Formula & Symmetry & Functional & Remark & Enthalpy of mixing ΔH$_{mix}$ from the C2/c end members SnGe$_{2}$Se$_{6}$ and SnSi$_{2}$Se$_{6}$ [meV per atom] \\
\hline
monoclinic Ge1 Se6 Si1 Sn1 & C2 & PBEsol+D3(BJ) & doubtful: it includes the strain energy of another functional's geometry & -1.682 \\